DFT results

N atom transfer from adsorbed CH3CH(CH3)NC(CH3)N to the Al-terminated θ-CuAl2(001) surface, leaving CH3CH(CH3)NCCH3* by RPBE//rev-vdW-DF2 (remark: not checked against measurements) => ΔE_rxn (species adsorbed separately) 0.20 eV
gaseous OsO, name: osmium monoxide by binary-encounter-Bethe (BEB) theory on Hartree-Fock orbitals with an ωB97M-V threshold (remark: not checked against measurements; its ionization threshold is unsure; Hartree-Fock's electronic state may differ from DFT's; a ground state's spin is unsure; spin-contaminated; lacks the spin-orbit correction) => electron-impact TICS at 70 eV 6.90 Å², electron-impact TICS at 100 eV 6.78 Å², electron-impact TICS at 200 eV 5.55 Å², electron-impact TICS at 500 eV 3.37 Å², electron-impact TICS at 1000 eV 2.07 Å²
SO2Cl2 adsorbed on bare Cu(111), coverage 1.14 per nm², reacted: split into SO2 (on Cu) and 2 × Cl (on Cu), 2 S-Cl bonds opened by r2SCAN+rVV10 => nonlocal correlation contribution to the adsorption energy (dispersion) -0.55 eV
clean Mo(110), reaction MoCp2H2 → MoH(C5H5)2* + H* (MoCp2H2 = bis(cyclopentadienyl)dihydridomolybdenum) at a full inhibitor layer of butanethiol (bound by BuSH → C4H9S* + ½ H2; 5.9 per nm²), less one molecule per cell,, 1.54 nm² cell by optB88-vdW//r2SCAN+rVV10 (remark: not checked against measurements; the inhibitors move aside, over an unknown barrier) => reaction energy to the adsorbed products, relative to the separated reactants 0.18 eV
a-In–Ga–Zn–O with cation ratio In:Ga:Zn = 3:1:1, O atom (bonded to 3 In and 1 Ga at 1.87 to 2.36 Å), defect-free, quenched sample 3 by r2SCAN with semicore states (remark: such values missed their lab check; a learned potential made the glass) => NQCC C_Q for ¹⁷O 3.66 MHz
amorphous In-Ga-Zn oxide (In:Ga:Zn = 2:1:3), Zn atom (bonded to 4 O at 1.96 to 2.08 Å), defect-free, quenched sample 1 by HSE06 on r2SCAN geometries (remark: such values missed their lab check; a learned potential made the glass; the sign means little, as η is near 1) => electric quadrupole interaction constant C_Q(⁶⁷Zn) 18.9 MHz
gaseous Hf(MeCp)Me(OMe)⁻, singlet, anion of: methoxo(methyl)(methylcyclopentadienyl)hafnium by ωB97M-V//ωB97X-D3(BJ) (remark: more diffuse functions might bind the anion more) => E_el(S = 1) − E_el(S = 0) 0.45 eV
an isolated pair of neutral Rb and Tc atoms, lowest electronic state found, the interaction energy over the bare nuclei's repulsion by scalar-relativistic r2SCAN (remark: not checked against measurements; r2SCAN's free Tc atom has a configuration that isn't the lowest in CCSD(T)) => φ(r = 1.6 Å) 0.00104, φ(r = 1.8 Å) 0.000480, φ(r = 2 Å) 0.000234, φ(r = 2.2 Å) 0.000112, φ(r = 2.4 Å) 3.71e-05, φ(r = 2.6 Å) -2.07e-05
wurtzite AlN [P63mc], vacancy of N, net spin 1 μB at charge +2 and 0 μB at charge +1 by DD-r2SCAN => ΔQ in the one-dimensional configuration coordinate diagram (+2/+1) 2.83 amu^½ Å, maximum ionic displacement between the +2 and +1 charge states 0.44 Å
aqueous Si etch reaction in which water assisted by NH2(CH2)2NH2 splits the Si-Si bond of the model cluster Si(SiH3)F2-SiH3, 3 further explicit waters, etchant at 1 mol/L, associative path by r2SCAN-D4/SMD//B3LYP-D4 (remark: this method missed its lab check; in ωB97M-V/SMD it lies below a neighboring minimum, so is no barrier from that side) => Gibbs free energy change from the isolated reactants to the second transition state (hydrogen transfer) at 25 °C -25.9 kJ/mol
a-In–Ga–Zn–O with cation ratio In:Ga:Zn = 10:1:1, O atom (bonded to 3 In and 1 Ga at 1.84 to 2.32 Å) (the lower in coupling of 2 such), defect-free, quenched sample 1 by HSE06 on r2SCAN geometries (remark: such values missed their lab check; a learned potential made the glass) => NQCC C_Q for ¹⁷O -2.76 MHz
clean Pt(111), MoCl5 adsorbed on a full inhibitor layer of bis(dimethylamino)dimethylsilane (bound by SiMe2(NMe2)2 → SiC6H17N2* + ½ H2; 1.2 per nm²), 1.67 nm² cell by transition-state theory on r2SCAN+rVV10 (remark: not checked against measurements; with estimated vibrations) => activation energy for molecular desorption from the Arrhenius equation at 400 °C 3.64 eV, log10 of the prefactor of molecular desorption in s⁻¹ at 400 °C 18.2, base-10 logarithm of the rate constant for desorption of the intact molecule in s⁻¹ at 250 °C -16.9, base-10 logarithm of the rate constant for desorption of the intact molecule in s⁻¹ at 400 °C -9.1, base-10 logarithm of the rate constant for desorption of the intact molecule in s⁻¹ at 550 °C -4.1
a-In–Ga–Zn–O with cation ratio In:Ga:Zn = 1:1:2, O atom (bonded to 1 In and 2 Zn; 2.73 Å from the defect) at interstitial H (charge -1; as H on metal; nearest metals Ga at 1.6 Å, Zn at 2.1 Å, Ga at 2.6 Å, Zn at 2.7 Å and Ga at 3.1 Å) by DFT-r2SCAN (remark: not checked against measurements; a learned potential made the glass; usually not the lowest form at this charge; without the cell's charged background, about 0.2 eV higher per unit of positive charge; with the core hole its sign may differ) => initial-state O 1s core-level shift (CLS) from the mean O binding energy in the defect-free film -0.42 eV, O 1s binding energy shift in the initial-state approximation, relative to the same atom without the defect -0.32 eV
bare Ru(0001), surface Ru atom (bonded to 9 Ru, and to C of the adsorbate; level with the adsorbate-free surface's top heavy atom; one of 3 alike) beside intact adsorbed CH3, coverage 0.99 per nm² by r2SCAN on r2SCAN+rVV10 geometries => Bader effective charge of ruthenium in the ground state 0.06 e, q_Bader(Ru) with the core hole (hole charge included) -0.22 e
t-HfO2 (100) slab in vacuum (P42/nmc, 8 cation layers), indexed on a 3.6 × 3.6 × 5.2 Å cell, with 1 HF taken up on each face per 37 Å² cell by HSE06 on r2SCAN+rVV10 geometries (remark: this method missed its lab check; it may have no barrier to the lower form; sensitive to the arrangement of H; only metastable; the k-mesh can miss a band edge) => IP (bulk VBM, average of both sides) 8.36 eV
electron-attachment-induced fragmentation of vapor-phase CHFBrI into CFBrI⁻ and neutral H by ωB97M-V//ωB97X-D3(BJ) (remark: not checked against measurements) => thermochemical threshold E_th(0 K) 1.65 eV
low-density a-InGaZnO4 (ρ = 5.24 g/cm³), In atom (bonded to 5 O; 3.44 Å from the defect) at interstitial H (charge -1; as H on metal; nearest metals Ga at 1.6 Å, Zn at 1.7 Å, In at 3.3 Å, Ga at 3.4 Å and In at 3.4 Å) by DFT-r2SCAN (remark: such values missed their lab check, which had only other elements; a learned potential made the glass; usually not the lowest form at this charge) => ¹¹⁵In C_Q -288 MHz, asymmetry η_Q of the quadrupole coupling tensor 0.56
trigonal Ta2N [P-31m, No. 162], solute Si atoms, rich limits set by the pure elements or spontaneous vacancies, ignoring other compounds by PBEsol on r2SCAN geometries (remark: not checked against measurements) => activation energy for interstitial diffusion at equilibrium under Ta-rich conditions, referenced to the most stable site 4.20 eV, activation energy for interstitial diffusion at equilibrium under N-rich conditions, referenced to the most stable site 5.13 eV
silicon–osmium neutral-atom pair in isolation, lowest electronic state found, head-on collision, by centre-of-mass energy by scalar-relativistic Hartree-Fock (remark: not checked against measurements; lacks spin-orbit coupling, which matters here) => minimum interatomic separation R_min in a collision at 1 eV 1.823 Å, minimum interatomic separation R_min in a collision at 3 eV 1.721 Å, minimum interatomic separation R_min in a collision at 10 eV 1.534 Å, minimum interatomic separation R_min in a collision at 30 eV 1.311 Å, minimum interatomic separation R_min in a collision at 100 eV 1.041 Å, minimum interatomic separation R_min in a collision at 300 eV 0.804 Å
amorphous Ga-Zn oxide (Ga:Zn = 1:1), Ga atom (bonded to 4 O at 1.81 to 1.91 Å), defect-free, quenched sample 2 by HSE06 on r2SCAN geometries (remark: such values missed their lab check; a learned potential made the glass) => quadrupole interaction constant C_Q of the ⁷¹Ga nucleus 16.8 MHz
Li-In co-doped wurtzite ZnO with 8.33% Li and 8.33% In on the cation sites, stress-free, one quasi-random Zn40Li4In4O48 cell by r2SCAN+rVV10 => mean q_B(Zn) 1.28 e, mean q_B(Li) 0.89 e, mean q_B(In) 1.84 e, mean q_B(O) -1.30 e
wurtzite GaN doped with 4.17% Nd on the cation sites, stress-free, one quasi-random Ga46Nd2N48 cell, lowest unconstrained path found for polarization reversal in 48 formula units by r2SCAN+rVV10 (remark: not checked against measurements) => polarization switching barrier 109.9 meV per formula unit
bare (100) face of TiN, N atom (in C6H18N3Sn; bonded to 2 C and Sn, and to Ti of the surface; one of 2 alike) of reacted Sn(NMe2)4 (split into C6H18N3Sn (on Ti) and C2H6N (on Ti)), coverage 0.86 per nm² by RPBE ΔSCF on r2SCAN+rVV10 geometries (remark: not checked against measurements; other products may be lower; the hole is probably overscreened in this small cell) => work-function-corrected N 1s binding energy shift (adsorbate-free surface Φ added) from N bonded to 2 C and Sn in tetrakis(dimethylamido)tin(IV) vapour -1.91 eV
a-In–Ga–Zn–O with cation ratio In:Ga:Zn = 2:1:2, O atom (neighbours In at 2.09 Å (which has 5 O), In at 2.12 Å (4 O), In at 2.23 Å (6 O), In at 2.47 Å (7 O); 2.52 Å from the defect) at an O vacancy (charge 0; the missing O was bonded to 3 In; nearest metals In at 1.8 Å, In at 1.9 Å, In at 2.5 Å, In at 3.2 Å and Zn at 3.5 Å), 1 eV broadening, energy scale calibrated to ZnO's measured peak by r2SCAN with half a core hole (remark: not checked against measurements; a learned potential made the glass) => maximum cross-section σ_max of the 1st of 3 O K-edge absorption peaks 1.17 Mb, O K-edge absorption cross section at the 2nd of 3 peaks 0.80 Mb, photoabsorption cross-section σ at the 3rd of 3 O K-edge peaks 0.46 Mb
reaction of BBr3 with HI to form BBr2I and HBr in the gas phase by transition-state theory with Eckart tunneling on ωB97M-V//ωB97X-D3(BJ) (remark: this method missed its lab check on rates) => log10 of the per-collision reaction probability at 100 °C in the high-pressure limit -17.2, log10 of the per-collision reaction probability at 200 °C in the high-pressure limit -14.3, log10 of the per-collision reaction probability at 300 °C in the high-pressure limit -12.4, log10 of the per-collision reaction probability at 400 °C in the high-pressure limit -11.0
SiI* on the Ni-terminated δ-Ni2Si(100) surface (axes b < a < c) by r2SCAN+rVV10//rev-vdW-DF2 (remark: the same calculation in rev-vdW-DF2 missed its lab check; a bond is so stretched that an adsorbate may be little more than its pieces) => formation energy referenced to gas-phase SiH4, HI and H2 -2.23 eV
3C-SiC [F-43m], Ni on C's site, neutral, 1e20 defects/cm³ by PBEsol (partly with r2SCAN force constants) + T-matrix and Boltzmann transport (remark: the same calculation in r2SCAN missed its lab check; from a small supercell, whose images affect the defect strongly; the force constants are rough) => mean inverse phonon lifetime at 2 THz from the defect mass difference alone 0.23 ns⁻¹, mean inverse phonon lifetime at 3 THz from the defect mass difference alone 1.5 ns⁻¹, mean inverse phonon lifetime at 4 THz from the defect mass difference alone 6.8 ns⁻¹, mean inverse phonon lifetime at 6 THz from the defect mass difference alone 100 ns⁻¹, mean inverse phonon lifetime at 8 THz from the defect mass difference alone 95 ns⁻¹, mean inverse phonon lifetime at 12 THz from the defect mass difference alone 52 ns⁻¹
amorphous ternary oxide containing indium and gallium in a mole ratio of 3 to 1, O atom (neighbours Ga at 1.92 Å (which has 5 O), In at 2.08 Å (5 O), In at 2.11 Å (5 O)), defect-free, quenched sample 1, 1 eV broadening, energy scale calibrated to ZnO's measured peak by r2SCAN with a full core hole (remark: not checked against measurements; a learned potential made the glass) => maximum cross-section σ_max of the 1st of 4 O K-edge absorption peaks 0.91 Mb, O K-edge absorption cross section at the 2nd of 4 peaks 0.69 Mb, photoabsorption cross-section σ at the 3rd of 4 O K-edge peaks 0.89 Mb, absolute height of the 4th of 4 oxygen K-edge XAS peaks 0.60 Mb
surface reaction CH3CH_ads → CH3C_ads + H_ads on NiSi(111), Ni/Si termination by rev-vdW-DF2 (remark: not checked against measurements) => ΔE_rxn (species adsorbed separately) 0.04 eV
the gas-phase dissociative ionization e⁻ + CH2(SiH3)2 → CH2SiH3 + SiH3⁺ + 2 e⁻, parent molecule: 1,3-disilapropane by CCSD(T)//ωB97X-D3(BJ) (remark: not checked against measurements) => thermochemical threshold E_th(0 K) 11.80 eV
the gas-phase dissociation Ga(OMe)2⁺ → Ga(OMe)⁺ + OCH3 by ωB97M-V//ωB97X-D3(BJ) (remark: not checked against measurements; unsure, as CCSD(T) disagrees) => dissociation energy at 0 K 2.90 eV
amorphous In-Ga-Zn oxide (In:Ga:Zn = 5:1:6), O atom (bonded to 2 In and 1 Ga at 1.87 to 2.21 Å), defect-free, quenched sample 1 by r2SCAN with semicore states (remark: such values missed their lab check; a learned potential made the glass; the sign means little, as η is near 1) => NQCC C_Q for ¹⁷O 2.24 MHz